Computed values

## YZr8Al3 (P4/mmm)
DFT-r2SCAN results
bulk modulus K: 92 GPa

## Ti4Pb4SrBa7O24 (P-43m)
DFT-r2SCAN results
bulk modulus K: 151 GPa

## WTiB3 (Cmcm)
DFT-r2SCAN results
bulk modulus K: 306 GPa

## W2B (I4/mcm)
DFT-PBEsol results
bulk modulus K: 349 GPa

## LaRhSiO (P4/nmm)
DFT-r2SCAN results
bulk modulus K: 99 GPa

## V5B6 (Amm2)
DFT-r2SCAN results
bulk modulus K: 292 GPa

## Ge
DFT-r2SCAN results
bulk modulus K: 71 GPa
lab value: bulk modulus = 75 GPa (4-coordinated)

## AlLu (Pm-3m)
DFT-r2SCAN results
bulk modulus K: 73 GPa

## Nb2MgO4 (Pnnm)
DFT-PBEsol results
bulk modulus K: 174 GPa

## Ta2Fe (I4/mcm)
DFT-PBEsol results
bulk modulus K: 237 GPa

## Co8N (Fm-3m)
DFT-r2SCAN results
bulk modulus K: 221 GPa

## TiBa3O5 (I4/mcm)
DFT-r2SCAN results
bulk modulus K: 75 GPa

## ZnBeNi2 (P4/mmm)
DFT-r2SCAN results
bulk modulus K: 183 GPa

## BeCa2N2 (I4/mmm)
DFT-r2SCAN results
bulk modulus K: 93 GPa

## Ti3Ge (Pm-3m)
DFT-r2SCAN results
bulk modulus K: 132 GPa

## Ni4GeSi3 (P21/m)
DFT-r2SCAN results
bulk modulus K: 172 GPa

## GaTa2Zr2B6 (P3m1)
DFT-r2SCAN results
bulk modulus K: 225 GPa

## Sn3GaNb5 (P6_3/mcm)
DFT-r2SCAN results
bulk modulus K: 160 GPa

## TeO3 (Im-3)
r2SCAN+rVV10 results
bulk modulus K: 137 GPa

## Al2HgMg4Te8 (I-4m2)
r2SCAN+rVV10 results
bulk modulus K: 35 GPa

## La2Y2O5(O2) (C2/m)
DFT-r2SCAN results
bulk modulus K: 137 GPa

## Ga3Zr4Lu2N3 (Cmcm)
DFT-r2SCAN results
bulk modulus K: 135 GPa

## CoReV2 (P4/mmm)
DFT-r2SCAN results
bulk modulus K: 249 GPa

## SnPb3Ca4 (P4/mmm)
DFT-PBEsol results
bulk modulus K: 40 GPa

## Co3Si5P (P-3m1)
DFT-r2SCAN results
bulk modulus K: 191 GPa

## Sn3PtO8 (P2/m)
DFT-r2SCAN results
bulk modulus K: 217 GPa

## SnGa2BeP4 (I-4)
DFT-r2SCAN results
bulk modulus K: 83 GPa

## chalcopyrite BeGeAs2
DFT-r2SCAN results
bulk modulus K: 77 GPa

## AlWO4 (C2/m)
DFT-r2SCAN results
bulk modulus K: 266 GPa

## Hf3PdO8 (P2)
DFT-PBEsol results
bulk modulus K: 182 GPa

## Sn2CdHf9 (P4/mmm)
DFT-PBEsol results
bulk modulus K: 117 GPa

## InSrTlO4 (P2_1/m)
DFT-r2SCAN results
bulk modulus K: 132 GPa